{"formula": "BaSrSn2Se4", "sg": "P2/m", "case": "silver dopant on a tin site (AgSn) (site 1 of 2), 1 in 8", "xc": "DD-r2SCANH", "computed gap between filled and empty levels [eV]": 0.000}
{"formula": "graphite (carbon)", "sg": "P63/mmc", "xc": "HSE06", "computed gap between filled and empty levels [eV]": 0.000}
{"formula": "Sc2ZnSnN4", "sg": "Pm", "case": "neutral N vacancy (next to 3 Sc and 1 Sn), 32-atom cell", "xc": "PBE0", "computed gap between filled and empty levels [eV]": 1.371, "net spin moment of the cell [μB]": 1, "largest spin moment on one atom [μB]": 0.067}
{"formula": "SrRuP2O8", "sg": "C2/m", "case": "germanium dopant on a phosphorus site (GeP), 1 in 6", "xc": "HSE06", "computed gap between filled and empty levels [eV]": 0.346, "net spin moment of the cell [μB]": 7, "largest spin moment on one atom [μB]": 1.507}
{"formula": "WMoS3Se", "sg": "P-3m1", "case": "phosphorus dopant on a selenium site (PSe), 1 in 6", "xc": "SCAN+rVV10", "computed gap between filled and empty levels [eV]": 0.000}
{"formula": "MgV2HfO6", "sg": "R3", "case": "neutral oxygen vacancy (Vac_O) (site 1 of 2), 40-atom cell", "xc": "HSEsol", "computed gap between filled and empty levels [eV]": 0.927, "net spin moment of the cell [μB]": 16, "largest spin moment on one atom [μB]": 1.696}
{"formula": "Cu2InGaTe4", "sg": "I-42m", "xc": "PBEsol", "computed gap between filled and empty levels [eV]": 0.000}
{"formula": "wolframite-type nickel molybdate", "case": "iron dopant on a nickel site (FeNi), 1 in 4", "xc": "PBEsol", "remark": "not the ground state", "computed gap between filled and empty levels [eV]": 0.000}
{"formula": "ordered Ge0.625Si0.375", "sg": "P-4m2", "case": "neutral silicon vacancy (VSi) (next to 2 Ge and 2 Si), 32-atom cell", "xc": "LDA", "computed gap between filled and empty levels [eV]": 0.000}
{"formula": "pilsenite (Bi4Te3)", "case": "yttrium dopant on a bismuth site (YBi) (6-fold site), 1 in 16", "xc": "HSE06", "computed gap between filled and empty levels [eV]": 0.117}
{"formula": "NiC2N2S2", "sg": "C2/m", "case": "neutral N-on-S antisite, 42-atom cell", "xc": "DD-r2SCANH", "computed gap between filled and empty levels [eV]": 1.508, "net spin moment of the cell [μB]": 11, "largest spin moment on one atom [μB]": 1.594}
{"formula": "CaCr2O6", "sg": "C2/m", "xc": "HSE06", "computed gap between filled and empty levels [eV]": 2.292, "largest spin moment on one atom [μB]": 1.126}
{"formula": "tetragonal WO3", "sg": "P4/ncc", "case": "In substituting for W, 1 in 8", "xc": "r2SCAN", "computed gap between filled and empty levels [eV]": 0.000}
{"formula": "CdHgSSe", "sg": "P3m1", "case": "I substituting for S (next to 4 Cd), 1 in 9", "xc": "r2SCAN", "computed gap between filled and empty levels [eV]": 0.000}
{"formula": "Ga2Al2BAs5", "sg": "R3m", "case": "neutral gallium vacancy (VGa) (site 2 of 2), 40-atom cell", "xc": "r2SCAN", "computed gap between filled and empty levels [eV]": 0.000}
{"formula": "24R-silicon carbide", "case": "selenium dopant on a carbon site (SeC) (site 7 of 8), 12.5% Se", "xc": "GFN1-xTB (tight binding)", "computed gap between filled and empty levels [eV]": 0.000}
{"formula": "Ge6STe5", "sg": "Pm", "case": "neutral germanium vacancy (VGe) (site 3 of 6), 24-atom cell", "xc": "HSE06", "computed gap between filled and empty levels [eV]": 0.000}
{"formula": "CsNaCuP", "sg": "P21/m", "case": "silicon dopant on a phosphorus site (SiP), 1 in 8", "xc": "HSE06", "computed gap between filled and empty levels [eV]": 0.751, "net spin moment of the cell [μB]": 1, "largest spin moment on one atom [μB]": 0.192}
{"formula": "Y3Sc5N8", "sg": "C2/m", "case": "arsenic dopant on a nitrogen site (AsN) (site 1 of 4), 1 in 16", "xc": "r2SCAN+D3(BJ)+SOC", "computed gap between filled and empty levels [eV]": 0.147}
{"formula": "β-HgS", "sg": "F-43m", "case": "O substituting for S, 12.5% O", "xc": "r2SCAN+D4", "computed gap between filled and empty levels [eV]": 0.000}
{"formula": "Sr4Hf3TiO12", "sg": "P-1", "case": "nitrogen dopant on an oxygen site (NO) (site 5 of 6), 1 in 24", "xc": "HSE06", "computed gap between filled and empty levels [eV]": 2.319, "net spin moment of the cell [μB]": 1, "largest spin moment on one atom [μB]": 0.698}
{"formula": "stannite Cu2CdSnSe4", "sg": "I-42m", "xc": "HSE06", "computed gap between filled and empty levels [eV]": 0.618}
{"formula": "ZrSHBr", "case": "neutral bromine vacancy (VBr) in a sheet, 48-atom cell", "xc": "HISS", "computed gap between filled and empty levels [eV]": 1.273, "net spin moment of the cell [μB]": 1, "largest spin moment on one atom [μB]": 0.081}
{"formula": "Al3B2P3As2", "sg": "R3m", "case": "neutral As-on-Al antisite (next to 3 As and 1 P), 70-atom cell", "xc": "HSE06", "computed gap between filled and empty levels [eV]": 0.838}
{"formula": "stannite Cu2ZnGeSe4", "sg": "I-42m", "case": "Cr substituting for Ge, 1 in 4", "xc": "PBEsol", "computed gap between filled and empty levels [eV]": 0.000}
{"formula": "In4Al2PAs5", "sg": "P3m1", "case": "neutral As vacancy (site 2 of 5), 36-atom cell", "xc": "SCAN0", "remark": "doubtful: the step to a band edge, which was taken from another method's bands, may not hold here", "computed gap between filled and empty levels [eV]": 0.000}
{"formula": "Fr2Ga3", "sg": "Fmmm", "xc": "HSE06", "computed gap between filled and empty levels [eV]": 0.173}
{"formula": "CaMgP", "sg": "I4/mmm", "case": "In substituting for Mg, 1 in 10", "xc": "vdW-DF3-opt2", "computed gap between filled and empty levels [eV]": 0.000}
{"formula": "In6AlAs4Sb3", "sg": "R3m", "xc": "HSE06", "computed gap between filled and empty levels [eV]": 0.040}
{"formula": "CaCrF5", "sg": "C2/m", "case": "nickel dopant on a chromium site (NiCr) (site 1 of 2), 1 in 4", "xc": "DD-r2SCANH", "computed gap between filled and empty levels [eV]": 4.747, "net spin moment of the cell [μB]": 0.000, "largest spin moment on one atom [μB]": 2.885}
{"formula": "CdHg3S2Te2", "sg": "R3m", "case": "As substituting for S (site 2 of 2), 12.5% As", "xc": "HSE06", "computed gap between filled and empty levels [eV]": 0.000}
{"formula": "In5GaP4Sb2", "sg": "Cm", "case": "magnesium dopant on an indium site (MgIn) (site 2 of 5), 1 in 15", "xc": "MS-PBEl", "computed gap between filled and empty levels [eV]": 0.000}